According to PBEsol, Sn5GeSi3C (Cm, no. 8) (0.5 GPa) has a cell volume per atom of 24 Å^3/atom.
According to HSE12+SOC, the Au-Ag-Sn compound AuAg2Sn (P4/mmm, no. 123) has a cell volume per atom of 19 Å^3/atom.
According to PET-MAD-S 1.6 (machine-learned potential), ordered Sn0.5Ge0.5 (Cm, no. 8) has a cell volume per atom of 28 Å^3/atom.
At the LDA level, ordered Sc0.5In0.25Al0.25N (P4mm, no. 99) shows a cell volume per atom of 11 Å^3/atom.
According to HISS, Sr2Cr3As2O2 (I-4m2, no. 119) (8 GPa) has a cell volume per atom of 16 Å^3/atom.
According to PBEsol, In2GeS (I-42d, no. 122) has a cell volume per atom of 27 Å^3/atom.
According to HSE06, lutetium indium selenide (LuInSe2) (R3m, no. 160) has a cell volume per atom of 28 Å^3/atom.
At the HSE06+D3(BJ) level, BrCl (Cmcm, no. 63) (remark: doubtful: it relaxed to a cell whose proportions differ from the given one's by over 8%) shows a cell volume per atom of 29 Å^3/atom.
According to r²SCAN, gold indium antimonide (Au3InSb2) (I4/mmm, no. 139) has a cell volume per atom of 23 Å^3/atom.
At the PBEsol level, cesium palladium hydride (Cs2PdH6) (Fm-3m, no. 225) shows a cell volume per atom of 19 Å^3/atom.
According to rVV10, zirconium molybdenum sulfide (ZrMoS4) (Pm, no. 6) (+3% equibiaxial strain in (001)) has a cell volume per atom of 21 Å^3/atom.
At the r2SCAN+D3(BJ)-ATM+SOC level, SbSF (Pnma, no. 62) shows a cell volume per atom of 19 Å^3/atom.